a-In-Ga-O (cation ratio In:Ga = 2:1), O atom (neighbours In at 2.09 Å (which has 6 O), In at 2.12 Å (6 O), In at 2.16 Å (6 O)), sample 3, generated by quenching, no defect introduced, smeared by 1 eV, energy axis anchored to the peak position measured for ZnO; LAK with a full core hole on r²SCAN geometries (remark: such values missed their lab check; a learned potential made the glass); onset of the O K-edge absorption (where the cross-section reaches 0.25 Mb) 531.18 eV; centroid of the O K-edge absorption (over 528 to 548 eV) 538.29 eV; peak energy of the O K-edge absorption (1st of 2 peaks) 533.0 eV; peak energy of the O K-edge absorption (2nd of 2 peaks) 538.9 eV
Pb adatom on a free-standing 1H-MoSe2 monolayer with two neighbouring V_Se2 column vacancies, top and bottom Se missing in each, adsorption site, 77-atom periodic sheet; r²SCAN+rVV10; highest filled level relative to the vacuum (on the atom's side) -5.28 eV; lowest empty level relative to the vacuum (on the atom's side) -4.56 eV
Si0.5Ge0.5(100) with every dimer's Si capped by OH and its Ge by H, the OH groups on alternate sides of the row, band of the bend of GeH bonded to three Si (2 modes per cell) at the reacting site after the step O-H* + MoO2Cl2 → O-MoO2Cl* + HCl, computational cell 1.2 nm² in area; DFT-PBEsol (remark: one random arrangement of the alloy; the product may have lower forms); harmonic wavenumber (intensity-weighted mean) 541 cm-1
alpha-Al2O3, Cu–Mg complex (Cu_i–Mg_Al), charge -1, spin 1/2, about C3 symmetry, nucleus: O with 4 Al at 1.81 to 2.00 Å, 4.38 Å from the atom with the most spin, mean of 3 alike; r²SCAN on HSE06 geometries (remark: this charge is never the stable one; the sign means little, as η is near 1); quadrupole coupling eQVzz/h of ¹⁷O -2.14 MHz
monoclinic HfO2, W–Sr complex (WHf–SrHf), charge -1, spin 1/2, about C1 symmetry, nucleus: O with 1 W at 1.95 Å and 2 Hf at 2.14 to 2.16 Å, 1.95 Å from the atom with the most spin; DD-PBE0 on HSE06 geometries; isotropic ¹⁷O hyperfine coupling a 2.52 MHz; axial ¹⁷O hyperfine coupling b (A∥ = a + 2b) -5.54 MHz; quadrupole coupling eQVzz/h of ¹⁷O -2.91 MHz; net spin on the atom (in its Voronoi cell) 0.037 electrons
Sc/P co-doped tetragonal Hf0.5Zr0.5O2 (P42/nmc) with 6.25% Sc and 6.25% P on the cation sites, σ = 0, single SQS configuration, Hf14Zr14Sc2P2O64; DFT-PBEsol (remark: the same calculation in r2SCAN+rVV10 missed its lab check; the tetragonal cell is distorted, and is tetragonal only on average; the cell is held, and may deform if free; linear only in small fields); mean static permittivity (at fixed strain) 32.3; lowest principal static permittivity (at fixed strain) 23.2; middle principal static permittivity (at fixed strain) 33.6; highest principal static permittivity (at fixed strain) 40.1
HCl/Si-terminated NiSi2(111) with an H precoverage of 7.8 nm⁻², slab area 1.15 × 10⁻¹⁴ cm² per cell; r²SCAN+rVV10//rev-vdW-DF2 (remark: the same calculation in rev-vdW-DF2 missed its lab check on clean surfaces); adsorption energy (negative if bound) -0.17 eV; change in adsorption energy from the clean surface (positive if weaker) 0.02 eV
amorphous In-Ga-Zn oxide (In:Ga:Zn = 3:2:1), Ga atom (bonded to 5 O; 3.22 Å from the defect) at an O vacancy holding one H (charge -1; as H on metal; the missing O was bonded to 1 In, 1 Ga and 2 Zn; nearest metals Ga at 1.8 Å, Zn at 2.1 Å, In at 2.4 Å, Zn at 2.7 Å and Ga at 3.2 Å); LAK on r²SCAN geometries (remark: such values missed their lab check; a learned potential made the glass; it may ionize in a larger cell; metals trap two of the electrons, and in HSE06 such forms are almost never as stable as charge +1; the sign means little, as η is near 1); quadrupole coupling C_Q of ⁷¹Ga -7.6 MHz
reactant complex of the gas-phase abstraction Ir(Me-amd)(CO)2 + OH → Ir(CH3NC(CH2)NCH3)(CO)2 + H2O, doublet; Me-amd: N,N'-dimethylacetamidinate; ωB97X-D3(BJ); C-H distance (bond that the reaction breaks) 1.10 Å; C-H Mayer bond order (bond that the reaction breaks) 0.94; O-H distance (bond that the reaction forms) 3.35 Å; O-H Mayer bond order (bond that the reaction forms) 0.00
Hf1 O4 Zr1 [Pc], Mn incorporated on the Hf sublattice (MnHf), polar orthorhombic phase, Hf and Zr in alternate (001) planes, charge 0, spin 3/2, about C1 symmetry, nucleus: O with 1 Mn at 2.00 Å, 1 Hf at 2.13 Å and 2 Zr at 2.13 to 2.31 Å, 2.0 Å from the atom with the most spin; PBEsol on HSE06 geometries; isotropic ¹⁷O hyperfine coupling a 0.19 MHz; axial ¹⁷O hyperfine coupling b (A∥ = a + 2b) 1.75 MHz; quadrupole coupling eQVzz/h of ¹⁷O -2.63 MHz; net spin on the atom (in its Voronoi cell) -0.013 electrons
bare TaN(0001) in the θ phase, ending in Ta, etch step XeF2(g) → F (on 3 Ta) + XeF (near the surface, with no covalent bond to it) (XeF2 breaking its Xe-F bond), periodic surface cell, 0.89 nm² in area; r²SCAN+rVV10 (remark: its electronic state is in doubt; the surface is metastable, as it has a lower form); zero-point correction to the reaction energy (from the separated reactants to the product) 0.01 eV
second intermediate in the aqueous cleavage of the Si-O bond of Si(CH2CH2CF3)(OH)2-OSiH3 (a cluster model of a low-k film or a silane's monolayer) by water (helped by H3PO4), 3 further explicit waters, etchant at 1 mol/L, associative path; at this point: adduct; ωB97M-V/SMD//B3LYP-D4; Si-O Wiberg bond order (bond to the leaving group) 0.49; intrinsic atomic orbital charge on the central Si 1.76 e; intrinsic atomic orbital charge on the leaving O -0.99 e